First-principles data

We ran r²SCAN+rVV10 on an F atom (bonded to C; one of 6 alike) of intact adsorbed hexafluoroacetylacetone (enol) on bare Si(100), with buckled dimers (p(2×2)) (coverage 0.85 per nm²) and found that its bonded F–C distance is 1.34 Å and its perpendicular height above the outermost heavy atom of the adsorbate-free substrate is 4.0 Å.